DFT results

Crystal & Method & Ideal work of separation [J/m²] & Minimum distance across the interface d$_{min}$ [angstrom] & Interfacial dipole [eV] \\
\hline
PdSe$_{2}$ (001)/Pr$_{2}$O$_{2}$Se (01-11) junction & r2SCAN+rVV10 & 0.477 & 2.88 & 0.219 \\